DFT results

Formula & Space group & System & Method & Remark & Result & expt. \\
\hline
CNSOF5 & Pnma & - & DD-r2SCANH & - & difference between the lowest direct and fundamental band gaps (E_dir − E_g) in DD-r2SCANH 0.00 eV & - \\
galena (PbS) & - & - & hybrid DFT (HSE06) & - & calculated min. direct gap 0.80 eV; calculated energy gap including spin-orbit interaction 0.30 eV & smallest direct gap 0.41 eV (rocksalt, 300 K, direct), band gap 0.42 eV (NaCl type, 300 K, direct) \\
Pd5InAs & No. 123 & (101) surface plane & DFT-PBEsol & - & surface energy 1.51 J/m^2 & - \\
chalcopyrite CdSiAs2 & - & - & derived from a search for surface states (r2SCAN) & may differ on a face or cut of like energy & bulk bandgap retention at the surface with a semilocal functional 80 % & - \\